{"compound": "FeIn(BO3)2", "space_group": "R-3", "system": "(01-12) surface, ending in half a plane of O over half a plane of B2O2, half a plane of O and FeIn, from the bulk band edges", "method": "HSE06 hybrid DFT", "ionization potential [eV]": 8.71}
{"compound": "Hf2NiRuSb2(110) surface", "space_group": "I-42d", "system": "terminated by Hf2NiRuSb2 over Hf2NiRuSb2, from the bulk band edges", "method": "HSE06 hybrid DFT", "ionization potential [eV]": 4.22}
{"compound": "AgCuHgSiS4(112) surface", "space_group": "I-4", "system": "terminated by a half-occupied layer of S over S and AgCuHgSi, from the bulk band edges", "method": "HSE06 hybrid DFT", "ionization potential [eV]": 6.57}
{"compound": "Cs3SmP2S8", "space_group": "P21/c", "system": "(100) surface, ending in Cs over S, from the bulk band edges", "method": "r²SCAN+rVV10", "remark": "4f levels left out", "ionization potential [eV]": 4.51}
{"compound": "Sr3NiPtO6(10-11) surface", "space_group": "R-3c", "system": "terminated by Sr over O, from the bulk band edges", "method": "HSE06 hybrid DFT", "ionization potential [eV]": 4.60}
{"compound": "TlCuHfS3(010) surface", "space_group": "Cmcm", "system": "terminated by Tl over 2 S, from the bulk band edges", "method": "r2SCAN meta-GGA", "ionization potential [eV]": 4.21}
{"compound": "CuGaTeSe(110) surface", "space_group": "Cc", "system": "terminated by Se over Ga, Se and Ga, from the bulk band edges", "method": "HSE06 hybrid DFT", "ionization potential [eV]": 5.55}
{"compound": "gamma0-Li2ZnSiO4(10-2) surface", "system": "terminated by Li over O, from the bulk band edges", "method": "r2SCAN meta-GGA", "ionization potential [eV]": 6.15}
{"compound": "RbLiBr2(100) surface", "space_group": "Cmcm", "system": "terminated by RbLiBr2 over RbLiBr2, from the bulk band edges", "method": "r²SCAN+rVV10", "ionization potential [eV]": 6.57}
{"compound": "Ba4In2O7(151) surface", "space_group": "Cmcm", "system": "terminated by a half-occupied layer of Ba over InO2, from the bulk band edges", "method": "HSE06 hybrid DFT", "ionization potential [eV]": 3.55}
{"compound": "Ce2NCl3(010) surface", "space_group": "Ibam", "system": "terminated by Cl over Ce, from the bulk band edges", "method": "r²SCAN+U", "ionization potential [eV]": 5.12}
{"compound": "Gd2S3-type Y2O3(101) surface", "system": "terminated by Y over O, from the bulk band edges", "method": "r2SCAN meta-GGA", "ionization potential [eV]": 4.71}
{"compound": "InAlP2(100) surface", "space_group": "P-4m2", "system": "terminated by InP over AlP, from the bulk band edges", "method": "r2SCAN meta-GGA", "ionization potential [eV]": 5.50}
{"compound": "BiAlS3(10-2) surface", "space_group": "P21/c", "system": "terminated by S over Bi, from the bulk band edges", "method": "r²SCAN+rVV10", "ionization potential [eV]": 5.76}
{"compound": "BaGa(BO3)F2(10-10) surface", "space_group": "P63/m", "system": "terminated by a half-occupied layer of Ba over O, from the bulk band edges", "method": "HSE06 hybrid DFT", "ionization potential [eV]": 7.28}
{"compound": "olivine-type Ca2SnS4(010) surface", "system": "terminated by a half-occupied layer of Ca over S, from the bulk band edges", "method": "r²SCAN+rVV10", "ionization potential [eV]": 5.94}
{"compound": "Sr2MnTe2F2", "space_group": "P-4m2", "system": "(110) surface, ending in MnF2 over Sr2Te2, from the bulk band edges", "method": "HSE06 hybrid DFT", "ionization potential [eV]": 6.72}
{"compound": "Ba2GdNbO6 double perovskite(001) surface", "space_group": "I4/m", "system": "terminated by O over 2 Ba, from the bulk band edges", "method": "r2SCAN meta-GGA", "ionization potential [eV]": 4.03}
{"compound": "Ba3W2O9(11-20) surface", "space_group": "R-3c", "system": "terminated by Ba3O2 over O, from the bulk band edges", "method": "r2SCAN meta-GGA", "ionization potential [eV]": 4.51}
{"compound": "In2GeTe(110) surface", "space_group": "I-42d", "system": "terminated by In over GeTe, from the bulk band edges", "method": "HSE06 hybrid DFT", "ionization potential [eV]": 4.91}
{"compound": "karrooite (MgTi2O5)", "system": "(001) surface plane, terminated by a half-occupied layer of MgO over O, from the bulk band edges", "method": "r2SCAN meta-GGA", "ionization potential [eV]": 6.35}
{"compound": "Mg6Bi2PN(100) surface", "space_group": "Fm-3m", "system": "terminated by a half-occupied layer of Bi over Mg, from the bulk band edges", "method": "HSE06 hybrid DFT", "ionization potential [eV]": 4.46}
{"compound": "K2PdSe2(011) surface", "space_group": "Immm", "system": "terminated by K over Se, from the bulk band edges", "method": "r²SCAN+rVV10", "ionization potential [eV]": 3.66}
{"compound": "InS(110) surface", "space_group": "Pnnm", "system": "terminated by S over S and In, from the bulk band edges", "method": "r2SCAN meta-GGA", "ionization potential [eV]": 6.02}